First-principles data

MACE-MPA-0 (machine-learned potential) predicts that BaSnHfTiO6 [F-43m] (remark: without LO-TO splitting) has an ω_max(Γ) of 765 1/cm.
HSE06@PBE predicts that Be2C [Fm-3m] (+2.4% biaxial strain in the (110) plane, other dimensions held) has a calculated band gap E_g of 1.77 eV.
MACE-MPA-0 (machine-learned potential) predicts that CdSn2ZnO4 [Imm2] (remark: without LO-TO splitting) has an ω_max(Γ) of 516 1/cm.
DFT-LDA gives Ca4Bi2O [I4/mmm] an average volume per atom of 24.9 Å³/atom.
PET-OMAD-S (machine-learned potential) gives rhombohedral ordered Mg0.5Zn0.5O [R-3m] (+2% uniaxial strain along [1-100]) (remark: without LO-TO splitting) an ω_max(Γ) of 527 1/cm.
DFT (PBEsol) gives orthorhombic TiO2 [C222_1] (remark: doubtful) a directionally averaged hole effective mass (harmonic mean) of 1.439 mₑ. Experiment gives TiO2 (anatase, I41/amd) a hole mass of 0.8 m_e (298 K).
PET-OMat-S (machine-learned potential) gives hexagonal HfTa2NbN4 [P-6m2] (+3.6% biaxial strain in the (0001) plane, other dimensions held) a total energy per atom referenced to zero strain of 61.85 meV per atom and a mean in-plane normal stress in the tension-positive convention of 23.03 GPa.
PET-OMat-S (machine-learned potential) predicts that B1 HfC (-1.6% biaxial strain in the (001) plane) has a lowest zone-center optical phonon frequency (negative if imaginary) of 350.6 1/cm.